H_i in a-InGaZnO₄, 168-atom sample no. 6 by DD-PBE0 + transition-state theory with r²SCAN prefactors (remark: a learned potential made the glass; the activation energy is too high, to judge by measurements) => defect diffusivity at 100 °C in charge state +1, as log10(D in cm²/s) -19.8, defect diffusivity at 200 °C in charge state +1, as log10(D in cm²/s) -16.0, defect diffusivity at 300 °C in charge state +1, as log10(D in cm²/s) -13.5, defect diffusivity at 400 °C in charge state +1, as log10(D in cm²/s) -11.7